Calculated properties

With r²SCAN, we obtain for Hf$_8$ON$_2$ (#12) a volume of 16.7 Å³/atom.

With r²SCAN, we obtain for Sr$_2$BiV$_3$O$_{11}$ (#2) (remark: with a line 84% as strong at 961 cm⁻¹) a strongest Raman line above 50 cm⁻¹ of 917 cm⁻¹.

Calculations on the (001) surface plane of ScSbS$_3$ (#11) with the study of adsorption in HSE06 (starting from r2SCAN+rVV10's structures) yield an adsorption energy of O by HSE06 of 2.16 eV, an adsorption energy of S by HSE06 of 1.03 eV and an adsorption energy of O less that of S by HSE06 of 1.13 eV.

With HSE06, we obtain for CuGeAsS (#160) a formation energy of -0.28 eV/atom.

With r2SCAN+rVV10, we obtain for Pb$_4$SeCl$_6$ (#8) a net magnetic moment of 0.00 μB/atom.

Calculations on the (10$\bar{1}$2) surface plane of ZnMoN$_2$ (#186) with r2SCAN+rVV10 yield a surface energy of 2.52 J/m2.

With r2SCAN with spin-orbit coupling, we obtain for Ba$_3$In$_2$O$_6$ (#139) a spin splitting at the valence edge in r2SCAN of 0.000 meV, a linear coefficient of the valence edge's spin splitting in r2SCAN of 0.00 eV Å, a share of Rashba's pattern in the valence edge's spins in r2SCAN of 0.00 %, a spin splitting at the conduction edge in r2SCAN of 0.000 meV and a linear coefficient of the conduction edge's spin splitting in r2SCAN of 0.00 eV Å.

Calculations on CsGdMo2O8 (Pccm) with r²SCAN (remark: the magnetic order is undecided) yield a net magnetic moment of 0.00 μB/atom.

With r²SCAN, we obtain for the (011) surface plane of C$_6$Te$_2$F$_{12}$ (#14) a surface energy of 0.03 J/m2.

Calculations on alpha-P$_4$S$_7$ with HSE06 yield a theoretical least direct gap of 3.46 eV.

Calculations on TmHg (Pm-3m) with r²SCAN yield a formation energy of -0.58 eV/atom.

With r²SCAN, we obtain for Cd$_5$TeSe$_4$ (#119) a binding energy of a hydrogen-like donor of 12.1 meV, an orbital radius of a hydrogen-like donor of 57.1 Å and a static permittivity that screens a point charge of 10.4.

Calculations on a neutral Fe monovacancy ($\mathrm{V_{Fe}}$) in Fe$_4$CoAl$_5$ (#123) (Fe-rich limit) with r²SCAN yield a formation energy of 1.02 eV.

With r²SCAN, we obtain for the (100) surface plane of SrLaInO$_4$ (#62) a surface energy of 0.99 J/m2.

With r²SCAN, we obtain for CdTi$_2$O$_5$ (#63) a volume of 12.4 Å³/atom.

Calculations on LiGdS2 (R-3m) with r²SCAN yield a volume of 20.9 Å³/atom.

Calculations on CsAgTe (#51) with G₀W₀@r2SCAN (with r2SCAN's spin-orbit coupling added) yield a theoretical least direct gap by G0W0 with spin-orbit coupling of 2.80 eV and a theoretical excess of the least direct gap over the band gap by G0W0 with spin-orbit coupling of 0.00 eV.

With r²SCAN, we obtain for the (112) surface plane of ScNi$_2$Si$_2$ (#139) (nonmagnetic calculation) a surface energy of 1.87 J/m2.

Calculations on CaAs2P (P-1) with r²SCAN yield a density of 4.09 g/cm³, a cohesive energy of 3.50 eV/atom and a states at Fermi level of 0.006 per eV per atom.

Calculations on As substituting for S ($\mathrm{As_{S}}$) in C$_2$S$_2$F$_4$ (#61) with the study of a defect (r2SCAN+rVV10, against HSE06's band edges) yield a defect's formation energy in mid-gap, under the growth that favours it of 2.94 eV and a defect's formation energy in mid-gap on its cheapest site, under the growth that favours it of 2.94 eV.

With r²SCAN, we obtain for the (100) surface of rock-salt ZrC (Fm-3m) an adsorption energy of H by r2SCAN of -0.62 eV.

Calculations on the (100) surface plane of θ-CuGa$_2$ with r²SCAN yield a work function of 4.37 eV.

With r2SCAN+rVV10, we obtain for the (101) surface plane of In$_2$SeS$_2$ (#109) (remark: may be polar) a surface energy of 0.63 J/m2.

Calculations on Pd$_8$AgAu$_2$ (#12) with r²SCAN yield a density of 13.10 g/cm³, an energy above competing phases of 15 meV/atom, a cohesive energy of 3.91 eV/atom and a states at Fermi level of 1.02 per eV per atom.